Computed values

HSE06 with spin–orbit coupling run on In0.375Al0.625As0.625P0.375/GaAs interface on AlAs0.8125P0.1875(001) finished: conduction band offset of the second layer with respect to the first layer = -0.107 eV, valence band offset of the first layer with respect to the second layer = -0.414 eV, calculated band gap of the first layer = 1.85 eV, calculated band gap of the second layer = 1.32 eV
r2SCAN+rVV10 run on cubic PbSe (100)/cubic CaTe (100), lattice match 2 finished: ideal work of separation (W_sep) = 0.386 J/m^2, shortest interfacial contact distance = 3.20 Å, interfacial dipole energy = 0.166 eV
r2SCAN+rVV10 with HSE06 band edges run on cubic YNiBi (110)/cubic MgSe (100) heterojunction finished: valence band offset of the film with respect to the substrate = 2.12 eV, conduction band offset of the film with respect to the substrate = -0.196 eV
r2SCAN+rVV10 with HSE06 band edges run on I-4 Ni3P(100) on P42/mnm TiO2(100), fit 2 (remark: this method failed a lab check: a barrier's change between two metals on one substrate) finished: electron barrier height = 0.471 eV, hole barrier height = 2.90 eV
r2SCAN+rVV10 run on orthorhombic ScGe (010)/orthorhombic Zn2SnO4 (001) [spinel (100)] finished: shortest interfacial contact distance = 1.96 Å, interfacial dipole energy = -0.742 eV
r2SCAN+rVV10 with HSE06 band edges run on R-3 BiI3(01-12) on F-43m InP(111)A, fit 2 finished: valence band offset of the film with respect to the substrate = -0.760 eV, conduction band offset of the film with respect to the substrate = -0.140 eV
r2SCAN+rVV10 with HSE06 band edges run on orthorhombic Ge2ON2 (110)/tetragonal Ca3BN3 (110) heterojunction finished: valence band offset of the film with respect to the substrate = -2.72 eV, conduction band offset of the film with respect to the substrate = 0.448 eV
HSE06 with r2SCAN's spin-orbit shift run on vertical GaSe/PbI2 heterostructure of monolayers finished: calculated band gap of the bottom layer = 2.54 eV, calculated band gap of the top layer = 2.98 eV
r2SCAN+rVV10 run on R-3m Bi2Te3(0001) on R-3m KPrO2(0001) finished: ideal work of separation (W_sep) = 0.258 J/m^2, shortest interfacial contact distance = 3.54 Å, interfacial dipole energy = 2.27 eV
r2SCAN meta-GGA run on Be on Ge (110) finished: interfacial energy = 1.66 J/m^2
r2SCAN with HSE06 band edges run on Mo on amorphous SiO2 (remark: a learned potential made the glass; doubtful) finished: hole barrier height = 5.24 eV
r2SCAN+rVV10 with HSE06 band edges run on tetragonal Ba2ZrO4 (001)/tetragonal InGaSb2 (001) [zincblende (100)] heterojunction finished: valence band offset of the film with respect to the substrate = -2.28 eV, conduction band offset of the film with respect to the substrate = 2.22 eV
r2SCAN+rVV10 with HSE06 band edges run on chalcopyrite AgAlTe2 (103)/monoclinic Ga2O3 (100) heterojunction finished: valence band offset of the film with respect to the substrate = 2.80 eV, conduction band offset of the film with respect to the substrate = 0.598 eV
r2SCAN+rVV10 run on P-3m1 SnS2(0001) on P63/mmc MoSe2(0001) finished: ideal work of separation (W_sep) = 0.261 J/m^2, shortest interfacial contact distance = 3.51 Å, interfacial dipole energy = 0.289 eV
r2SCAN+rVV10 with HSE06 band edges run on tetragonal TiAl (001) on cubic Sc2O3 (110) (remark: this method failed a lab check: a barrier's change between two metals on one substrate) finished: electron barrier height = 1.16 eV, hole barrier height = 4.52 eV
r2SCAN meta-GGA run on ZnAlAsSe (Pmn21) finished: volume per atom = 23 Å³/atom
r2SCAN+rVV10 run on P-3m1 Pr2O3(0001) on P42/mnm SnO2(100) finished: ideal work of separation (W_sep) = 1.62 J/m^2, shortest interfacial contact distance = 2.06 Å, interfacial dipole energy = -2.50 eV
r2SCAN+rVV10 run on Imma NiFe2O4(011) [spinel (111)] on P63/mmc MoSe2(0001) finished: ideal work of separation (W_sep) = 0.388 J/m^2, shortest interfacial contact distance = 3.09 Å
r2SCAN meta-GGA run on Mn in the Cu matrix (T = 400 K) finished: free energy of solute segregation to grain boundaries = -0.238 eV, minimum segregation energy = -0.346 eV, misfit volume ΔV = 3.48 Å3
r2SCAN meta-GGA run on ScAlCO (P63mc) finished: bulk elastic modulus = 185 GPa
r2SCAN+rVV10 run on α-Al (100)/orthorhombic CoAsS (010) finished: shortest interfacial contact distance = 2.30 Å, interfacial dipole energy = -0.863 eV
r2SCAN+rVV10 run on cubic Si (111)/trigonal La2O3 (0001), lattice match 2 finished: shortest interfacial contact distance = 1.69 Å
r2SCAN meta-GGA run on AuRe gate on a-ZrO2 (remark: a learned potential made the glass) finished: Φm of the separated electrode = 4.69 eV, unrelaxed work of separation = 0.614 J/m^2
r2SCAN+rVV10 with HSE06 band edges run on interface between Ni (111) and Sb2O3 (100) finished: electron barrier height = 1.33 eV
r2SCAN+rVV10 run on Pt (111) contact to ML phosphorene (remark: the sheet didn't stay whole) finished: unrelaxed work of separation W_sep = 3.18 J/m^2, height of the monolayer above the substrate surface = 2.04 Å, WF of the contact = 5.85 eV, vacuum level shift on adding the 2D layer = -1.35 eV
r2SCAN+rVV10 run on Cu3Au(111) on TiO2(101) (anatase structure) finished: interfacial spacing d = 2.07 Å
r2SCAN+rVV10 with HSE06 band edges run on hexagonal WSe2 (0001)/orthorhombic Bi2MoO6 (100) heterojunction finished: valence band offset of the film with respect to the substrate = 2.57 eV, conduction band offset of the film with respect to the substrate = 0.941 eV
r2SCAN meta-GGA run on orthorhombic Ca2YO3 (Immm) finished: volume per atom = 14 Å³/atom
r2SCAN+rVV10 run on cubic TiRu (110)/orthorhombic CaTiO3 (100) (remark: this method failed a lab check: work of separation) finished: ideal work of separation (W_sep) = 2.37 J/m^2
HSE06 with spin–orbit coupling run on AlGaAs (Al fraction 0.4375)/Zn0.125Mg0.875S0.5625Se0.4375 interface on In0.6875Al0.3125P(110) finished: valence band offset of the first layer with respect to the second layer = 1.92 eV, calculated band gap of the first layer = 1.59 eV, calculated band gap of the second layer = 3.67 eV
r2SCAN+rVV10 with HSE06 band edges run on vertical ZrNI/MoTeSe heterostructure of monolayers finished: conduction band offset of the top layer with respect to the bottom layer = -0.0559 eV
r2SCAN+rVV10 run on orthorhombic ZrGe2 (010)/cubic CaSe (100) (remark: this method failed a lab check: work of separation) finished: ideal work of separation (W_sep) = 0.883 J/m^2